Calculations on CsRbBi$_{3}$ [Fmmm] with DFT (r2SCAN) yield a ΔE$_{f}$ of -0.4 eV per atom.

Calculations on PbZrSi2O7 [C2] (on the lattice of CaZrSi2O7) with DFT (r2SCAN) yield an electron band mass of 1.05 m0.

Calculations on Nb$_{4}$Ru$_{4}$CN$_{3}$ [P$\bar{1}$] with DFT (r2SCAN) yield a ΔE$_{f}$ of -0.6 eV per atom.

Calculations on cubic aluminum trifluoride with PBE0 yield a computed direct band gap of 11.60 eV. When AlF3 (R-3c) is measured, the band gap is 11.0 eV (approximate value).